Computed values

Q: What does rev-vdW-DF2 give for CH$_2$(ads) on O-precovered Mo(110) with an O areal density of 10.7 × 10^14 cm⁻² (lateral cell area: 1.12 nm²) (remark: the layer has a lower arrangement that the search missed)?
A: The closest C(ads)–Mo(surf) contact is 2.19 Å and the r$_{max}$(C–H), adsorbate-internal bonds is 1.12 Å.